Computed values

[harmonic transition-state theory on RPBE//rev-vdW-DF2] reaction AlH3(N(CH3)3)* → AlH3* + N(CH3)3* on Rh(111) precovered with 11.9 Al per nm², A = 1.01 nm² (remark: the barrier may be too high, as the path starts above the reactants' lowest state; the saddle has no imaginary mode on a rigid slab; the surface itself rearranges; the layer rearranges into a higher form than its reference, and a lower one may exist; the search may have missed a lower arrangement of the layer; the saddle is mainly another motion than the bond's breaking; may be too fast, as any rise to the separated fragments isn't counted; further bonds break past the saddle): base-10 logarithm of the forward reaction rate constant in s⁻¹ at 200 °C = 5.4, base-10 logarithm of the forward reaction rate constant in s⁻¹ at 300 °C = 6.6, base-10 logarithm of the forward reaction rate constant in s⁻¹ at 400 °C = 7.4, reactive sticking coefficient at 300 °C (log10) = -3.7
[RPBE//r2SCAN+rVV10] non-crystalline HfOF2, reaction Hf* + F* + HCOOH(g) → Hf(HCOO)* + HF(g) at a top Hf atom (originally bonded to 6 F), cell area 1.39 nm² (remark: not checked against measurements; one site of one small amorphous model): reaction energy of ligand uptake = 0.33 eV
[HSE06] polar orthorhombic HfO2 (space group No. 29), pair made of a H interstitial defect and Ti replacing Hf, charge 0, spin 1/2, about C1 symmetry, nucleus: O with 1 Ti at 2.08 Å and 3 Hf at 2.12 to 2.22 Å, 2.08 Å from the atom with the most spin (remark: the electron may be partly the host's own): ¹⁷O A-tensor eigenvalue of smallest magnitude = -1.75 MHz, ¹⁷O HFC principal value Aii (second largest in magnitude) = 5.04 MHz, ¹⁷O HFC principal value Aii (greatest in magnitude) = 5.22 MHz, core spin-polarisation contribution to A_iso(¹⁷O) = 0.45 MHz
[harmonic transition-state theory on RPBE//rev-vdW-DF2] NiSi(010) surface step CH2CCHCCH2(ad) → CH2CCHCCH(ad) + H(ad) (Ni/Si-terminated, cell edges b < a < c) (remark: the barrier may be too low, as DFT didn't follow the whole path): base-10 logarithm of the forward reaction rate constant in s⁻¹ at 200 °C = 0.6, base-10 logarithm of the forward reaction rate constant in s⁻¹ at 300 °C = 2.8, base-10 logarithm of the forward reaction rate constant in s⁻¹ at 400 °C = 4.4, log10 of the reverse rate constant in s⁻¹ at 300 °C, per site at unit coverages = 3.7
[binary-encounter-Bethe (BEB) theory on G0W0 levels//ωB97X-D3(BJ)] gaseous OF2, name: oxygen difluoride (remark: this method missed its lab check): maximum total electron-impact ionization cross section = 4.08 Å²
[rev-vdW-DF2] surface reaction CH3CH(CH3)OH_ads → CH3CH(CH2)OH_ads + H_ads on Ru(0001) with 2.9 × 10¹⁴ cm⁻² of preadsorbed CH2CHCH2, A = 1.02 nm² (remark: this method missed its lab check on clean surfaces' barriers; it binds differently on the clean surface): transition-state energy relative to that on the clean surface, both referenced to the gas phase = 0.46 eV
[HSE06] diamond cubic Si, pair made of Te on a lattice site and Bi on a lattice site, total magnetic moment 0 μB for q = +3 and 1 μB for q = +2 (remark: one charge is never the lowest (negative U); the pair isn't bound at some charges; such energies were too low in their lab check): vertical emission energy for recombination of a conduction band electron with the defect in charge state +3 = 0.87 eV, vertical photoionization energy for hole emission from charge state +3 = 0.27 eV
[LAK on r2SCAN+rVV10 geometries] γ-InSe (R3m) with 2 at.% of the Se sublattice occupied by P (3.4×10^20 cm^-3), no SOC, bulk layered, periodic neutral dopants at the undoped r2SCAN+rVV10 lattice constants, 3m site beside 3 In, lower half of the layer in z (remark: not checked against measurements; another form is close in energy, and other methods may prefer it): impurity scattering potential for holes (rms matrix element times cell volume) at q = 0.62 Å⁻¹ and 0.27 eV from the valence band edge = 240 eV Å³
[r2SCAN+rVV10] polar orthorhombic (Pca21) HfO2 with Ca on 6.25% of the cation sites and Nb on 12.5% of the cation sites, stress-free, one quasi-random Hf26Nb4Ca2O64 cell, single domain, axis 1 the long one and 3 along the polarization as counted from fluorite (remark: not checked against measurements; linear only in small strains): elastic constant C11 = 355 GPa, elastic constant C22 = 393 GPa, elastic constant C33 = 387 GPa, elastic constant C23 = 132 GPa, elastic constant C13 = 117 GPa, elastic constant C12 = 138 GPa
[r2SCAN] NbN (niobium nitride) (space group No. 225), under equibiaxial tensile strain in the (111) plane, relaxed along the normal (remark: in r2SCAN the structure is unstable, or nearly so, even before it's strained): change in volume when biaxially strained by 0.8% = 0.5 %, change in volume when biaxially strained by 2% = 1.5 %, change in volume when biaxially strained by 4% = 3.4 %, change in volume when biaxially strained by 6% = 5.3 %, change in volume when biaxially strained by 8% = 7.0 %, change in volume when biaxially strained by 10% = 8.4 %
[PBEsol] single W adatom on Mo(110) with Cu in a quarter of its top layer (remark: the same calculation in r2SCAN+rVV10 missed its lab check on metal adatoms; the added element's arrangement is assumed): Ead, free-atom reference (negative for exothermic adsorption) = -7.229 eV
[DD-PBE0 + transition-state theory with r2SCAN prefactors] H_i in a-In-W-Zn-O (In:W:Zn = 3:1:2), 155-atom supercell, sample 6 (remark: a learned potential made the glass; the activation energy is too high, to judge by measurements on In-Ga-Zn oxides): log10(D [cm²/s]) (q = +1, T = 100 °C) = -17.1, log10(D [cm²/s]) (q = +1, T = 200 °C) = -13.8, log10(D [cm²/s]) (q = +1, T = 300 °C) = -11.6, log10(D [cm²/s]) (q = +1, T = 400 °C) = -10.1